At the DFT-r2SCAN level, Cd2Si2AsP3 [C2, monoclinic] shows a net magnetic moment of 0.0 μB/atom.

At the r2SCANh level, Ba8Pt7HfTe8O48 [P312, trigonal] shows a net magnetic moment of 0.0 μB/atom.